DFT results

With r2SCAN+rVV10, we obtain for a substrate-free alpha-Al<sub>2</sub>O<sub>3</sub> film (R-3c corundum) with (0001) orientation and 7 layers of cations (indexed on a 4.8 × 4.8 × 13.0 Å cell, 2×2 cell, bare, doped with 1 Ga for Al per 78 Å² cell, dopants in the middle layers) (remark: not checked against measurements) a solution energy (taking up β-Ga2O3 and giving off corundum) of 0.142 eV per Ga and an absolute difference in vacuum-level step between the doped and undoped films of 0.09 eV.
With PBEsol on r2SCAN+rVV10 geometries, we obtain for an unsupported w-ZnO(0001) film (P6_3mc, 7 cation layers) (2×2 cell, with 2 × (OH⁻ added on the positive face and H⁺ added on the negative face), doped with 1 Ga for Zn and 1 N for O per 36 Å² cell, dopants in the middle layers) (remark: not checked against measurements) a solution energy (taking up β-Ga2O3 and NH3 and giving off wurtzite ZnO and H2O) of 1.179 eV per Ga.